Computed values

We ran HSE06 on r2SCAN geometries on the O atom (of those within 4 Å) whose 1s level changes most at an O vacancy holding one H (charge +1) in amorphous InGaZnO4 of low density (4.75 g/cm³) (remark: such values missed their lab check; a learned potential made the glass; some sites include a lasting rearrangement of the glass) and found that its size of the quadrupole coupling C_Q of ¹⁷O (mean over 23 sites) is 4.15 MHz, its size of the quadrupole coupling C_Q of ¹⁷O (lowest of 23 sites) is 1.82 MHz, its size of the quadrupole coupling C_Q of ¹⁷O (highest of 23 sites) is 6.10 MHz, its scatter (1σ) of the size of the quadrupole coupling C_Q of ¹⁷O (over 23 sites) is 1.46 MHz, its size of the quadrupole coupling C_Q of ¹⁷O (mean over the 3 sites where it's bonded to 2 In and 1 Ga) is 5.71 MHz and its size of the quadrupole coupling C_Q of ¹⁷O (mean over the 3 sites where it's bonded to 2 In, 1 Ga and 1 Zn) is 3.09 MHz.